Crystal  Case  Theory  Result
Cl/Ge(111)  reaction Ge2H6(g) + Cl* → GeH3* + GeH3Cl(g) (exchange with a surface group; the two bonds swap partners) at a surface Ge atom, 1.25 nm² supercell  r2SCAN+rVV10  length of the new Ge-Ge bond in the product 2.45 Å
clean Si(001)-(2×1) surface  reaction GeCl2(g) → GeCl2* (addition to dangling bonds; the Ge atom bridges the two sites) at the two atoms of one dimer (bare Ge and bare Ge), 2.36 nm² supercell  r2SCAN+rVV10  length of the new Ge-Ge bond in the product (shorter of two) 2.45 Å; length of the new Ge-Ge bond in the product (longer of two) 2.45 Å